First-principles data

crystal & symmetry & case & functional & remark & WF [eV] \\
\hline
(0001)-oriented IrPd3As8 surface & #148 & 10.4 Å thin film & DFT-PBEsol & - & 4.79 \\
(110)-oriented Heusler TiNi2Ga surface & #225 & 6.2 Å thin film & DFT-r2SCAN & - & 4.24 \\
WSnS2Te2 & Cm & sheet, 2 layers & optB88-vdW & doubtful & 5.56 \\
(11-20)-oriented TaMoSi2C4 surface & #156 & 4.7 Å thin film & DFT-r2SCAN & - & 4.77 \\